compound; symmetry; case; method; remark; surface formation energy [J m-2]
(311)-oriented fluorite-type NiSi2 surface; -; 9.8 Å film; MACE-MPA-0 (machine-learned potential); -; 1.36
Ti2Ni2AlBi; I-42d; (110) surface, 6.2 Å film; LDA; doubtful: it includes the strain energy of another functional's geometry; 1.97
(10-10)-oriented IrRh2CoAl4 surface; R-3m; 3.6 Å film; r2SCAN; -; 2.41
Ir3Ni; P-6m2; (11-20) surface, 6.7 Å film; MACE-MPA-0 (machine-learned potential); -; 2.61
(110)-oriented B2 ScIr surface; Pm-3m; 9.0 Å film; SCAN+rVV10; doubtful: it includes the strain energy of another functional's geometry; 2.38
VMo2; I4/mmm; (001) surface, 18.4 Å film; rev-vdW-DF2; doubtful: it includes the strain energy of another functional's geometry; 3.81
(100)-oriented Mo2N surface; Pmmn; 4.3 Å film; r2SCAN; -; 2.83
Y3Ag8; C2/m; (001) surface, 10.9 Å film; r2SCAN; -; 1.16